Crystal & Space group & Functional & Result \\
\hline
YAl3C3 & P63/mmc & the study of doping limits (r2SCAN, against HSE06's band edges) & E_F − E_V at the p-type doping limit 0.01 eV; n-type pinning energy below the CBM -1.13 eV \\
Mg5Cd7Sn12As24 & C2 & the study of doping limits (r2SCAN, against HSE06's band edges) & E_F − E_V at the p-type doping limit 0.21 eV; n-type pinning energy below the CBM -0.58 eV \\
Zn2Ga2S5 & P1 & the study of doping limits (r2SCAN, against HSE06's band edges) & E_F − E_V at the p-type doping limit 1.22 eV; n-type pinning energy below the CBM 1.07 eV; minimum of the electron and hole doping limits 1.07 eV \\
Rb2PdS & Cmcm & the study of doping limits (r2SCAN, against HSE06's band edges) & E_F − E_V at the p-type doping limit -2.22 eV; n-type pinning energy below the CBM 0.66 eV \\
Cu3Mg2In3Si4S16 & P-4 & the study of doping limits (r2SCAN, against HSE06's band edges) & E_F − E_V at the p-type doping limit 0.77 eV; n-type pinning energy below the CBM 1.11 eV; minimum of the electron and hole doping limits 0.77 eV \\
GaSi6P & R3m & the study of doping limits (r2SCAN, against HSE06's band edges) & E_F − E_V at the p-type doping limit 0.18 eV; n-type pinning energy below the CBM -0.21 eV \\
Ba2BiInS5 & Pnma & the study of doping limits (r2SCAN+rVV10, against HSE06's band edges) & E_F − E_V at the p-type doping limit 0.34 eV; n-type pinning energy below the CBM 0.91 eV; higher of the two doping limits, each measured into the gap from its band edge 0.91 eV \\
RbIn4As3Te2 & P-4m2 & the study of doping limits (r2SCAN, against HSE06's band edges) & E_F − E_V at the p-type doping limit 0.08 eV; n-type pinning energy below the CBM -0.85 eV \\